First-principles data

[GGA-PBEsol] orthorhombic BiZrHf (Pnma, No. 62), (100)-oriented surface, 11.2 Å thick: density of states within about 0.2 eV of the Fermi level = 0.901 states/eV per atom
[r²SCAN] monoclinic AlCu₂Pt (C2/m, No. 12), (010)-oriented surface, 4.2 Å thick: calculated band gap = 0.0 eV
[DD-RSH-CAM] tetragonal WFeO₄Cl (P4/nmm, No. 129) (remark: not the ground state): calculated widest gap near the Fermi level = 4.953 eV, calculated gap between filled and empty levels = 4.953 eV, largest spin moment on one atom = 4.356 μB
[r²SCAN] cubic RuSr₂LiO₆ (Fm3̄m, No. 225), neutral Ru-site vacancy, calculated in a cell of 40 atoms: density of states within about 0.4 eV of the Fermi level = 0.599 states/eV per atom
[DSH] monoclinic ordered Ba₀.₅Sr₀.₅In₂O₄ (Pm, No. 6): calculated band gap = 4.8 eV
[OFR2] monoclinic Mo₂Sb₃ (C2/m, No. 12): density of states within about 0.2 eV of the Fermi level = 0.423 states/eV per atom
[PET-OMat-S (machine-learned potential)] hexagonal Co₃Rh (P6₃/mmc, No. 194), neutral interstitial C, supercell of 24 atoms, under cobalt-rich conditions: defect formation energy = 0.8 eV
[r²SCAN] trigonal InNiRbCl₆ (P312, No. 149), (112̄0)-oriented surface, 9.5 Å thick: electron affinity = 4.9 eV